compound; symmetry; method; G_VRH [GPa]; VRH Young's modulus [GPa]; Poisson's ratio (Hill); aggregate compressional wave velocity VP [km/s]; S-wave velocity of the polycrystalline material [km/s]; ΘD (elastic) [K]
monoclinic Gd4GeAsSe2; P2/m; PET-OMat-S (machine-learned potential); 36.95; 92.12; 0.247; 3.819; 2.215; 247.8